Calculated properties

VMoN₂ (P6̄m2), (0001) in-plane biaxial strain of -1.5% by DFT-PBEsol => strain normal to the (0001) plane 0.809 %
Pd (Fm3̄m) by PBE+SOC => density of states within about 0.2 eV of the Fermi level 2.044 states/eV per atom, mean Fermi velocity 2.902 10⁵ m/s
ordered InP₀.₂₅Sb₀.₇₅ (Pmm2), under uniaxial strain of +2.4% in the [001] direction by DFT-PBEsol => volume 32.4 Å³/atom
tetragonal Mo2B (I4/mcm), -2% biaxial strain in the (001) plane by DFT-PBEsol => density of states within about 0.2 eV of the Fermi level 0.664 states/eV per atom, energy relative to the unstrained cell 16.40 meV/atom, mean in-plane stress, positive in tension -10.84 GPa
YTiFe₄ (F4̄3m) by PET-OMat-S (machine-learned potential) (remark: without LO-TO splitting) => top optical phonon 319 cm-1
AgPtCu₂Al₈ (C222) by DFT-PBE => energy of formation -0.25 eV/atom
Ti₄InAlN₂ (P6̄m2), (112̄0) in-plane biaxial strain of +2.4% by PET-OMAD-S (machine-learned potential) => energy relative to the unstrained cell 13.45 meV/atom, mean in-plane stress, positive in tension 6.457 GPa
ZrS₂ (P3̄m1) by DFT (LDA) => lowest optical phonon at the zone centre (negative if imaginary) 165.1 cm⁻¹